DFT results

DFT-PBEsol run on CuRbO2 [C2/c], (100) surface plane, 12.7 Å slab finished: calculated E_gap = 0.47 eV
DFT-HSE06 run on La6InPb2 [P-62m] finished: calculated E_gap = 0.00 eV
DFT-PBEsol run on Gd2O3, (11-20) film, thickness of about 7 Å, with substitution of the outermost Gd by Sc finished: calculated E_gap = 2.65 eV
HSE12s run on Ag2FeLa5, (010) film, ~12 Å thick, indexed on the ordered crystal's axes, outermost La replaced by Ce finished: calculated E_gap = 0.00 eV
DFT-PBEsol run on MnFe3Co [Imm2], (110) surface, 7.9 Å film (remark: doubtful) finished: calculated E_gap = 0.00 eV
DFT-PBEsol run on CdNa2GeO4 [I-4], (100) surface plane, 12.8 Å slab finished: calculated E_gap = 1.60 eV
DFT-r2SCAN run on Mg4Zn3CdTe8 [C2] finished: calculated E_gap = 2.31 eV
HISS+SOC run on ordered GaAs0.5Sb0.5 [P21] finished: calculated E_gap = 0.00 eV [lab value: GaAs0.5Sb0.5 (alloy, F-43m): band gap 0.81 eV]
DFT-HSE06 run on AlTlAgCuS4 [I-4] finished: calculated E_gap = 1.31 eV
DFT-HSE06 run on Mg2Au3Bi [P4/mmm], (101) surface, 12.7 Å film finished: calculated E_gap = 0.00 eV
DFT-HSE06 run on PbF3 [I4/mmm] finished: calculated E_gap = 3.40 eV
DFT-r2SCAN run on ZnHg3MgTe5 [R3m], (11-20) surface plane, 6.8 Å slab finished: calculated E_gap = 1.44 eV
DFT-HSE06 run on Mo4W5Nb [P4/mmm], (110) surface plane, 8.9 Å slab finished: calculated E_gap = 0.00 eV
DFT-HSE06 run on Ta6W5Al [Immm] finished: calculated E_gap = 0.00 eV
DFT-HSE06 run on Al2Ir6B, (111) film, slab thickness of about 9 Å, surface indexed in the ordered cell finished: calculated E_gap = 0.00 eV
DFT-HSE06 run on IrNb, (001) film, thickness of about 10 Å, with substitution of the outermost Nb by Hf finished: calculated E_gap = 0.00 eV
rVV10 run on NbSn2S4Se2 [C2/m], sheet, 1 layer finished: calculated E_gap = 0.00 eV
PBEsol+DMFT run on Sn4FeMn [I422] finished: calculated E_gap = 0.00 eV
DFT-HSE06 run on LaCaAsSe [R3m], (11-20) surface plane, 6.4 Å slab finished: calculated E_gap = 0.85 eV
DFT-PBEsol run on Cu2FeAlO4 [P-3m1], (10-10) surface, 12.2 Å film (remark: doubtful: the run may have ended in a false, metastable or unconverged electronic or spin state) finished: calculated E_gap = 0.00 eV
HISS run on Fe2BaH6 [P6/mmm] finished: calculated E_gap = 0.00 eV
HSEsol run on Cu2Co [P-6m2], (11-20) surface plane, 6.2 Å slab finished: calculated E_gap = 0.00 eV
DFT-HSE06 run on HgCs2ClBr3 [Immm], (100) surface plane, 5.4 Å slab finished: calculated E_gap = 2.78 eV
HSEsol run on AlYSi [I41md], (110) surface plane, 5.7 Å slab finished: calculated E_gap = 0.00 eV
HSEsol run on Zn2Hg3Se2Te3 [Cm], (010) surface plane, 6.5 Å slab finished: calculated E_gap = 1.74 eV
OFR2 run on Ca2BN2F [Pnma], (001) surface plane, 14.9 Å slab finished: calculated E_gap = 2.46 eV
DFT-r2SCAN run on In2PSb [Ima2], (010) surface, 11.0 Å film finished: calculated E_gap = 0.82 eV
DFT-PBEsol run on Mo2Ti [P-3m1], (10-10) surface plane, 7.6 Å slab finished: calculated E_gap = 0.00 eV
r²SCAN+SOC run on PtRb4As2 [R-3m], (11-20) surface plane, 14.5 Å slab (remark: doubtful: so small a gap may close between the k-points) finished: calculated E_gap = 0.09 eV
HSE06@PBE run on LiC2HO2 [P-1], (010) surface plane, 4.7 Å slab finished: calculated E_gap = 4.29 eV
HISS run on Pt4CoFe3 [P4/mmm], (110) surface plane, 9.5 Å slab finished: calculated E_gap = 0.00 eV
BLYP run on Bi3In8P5 [C2] finished: calculated E_gap = 0.00 eV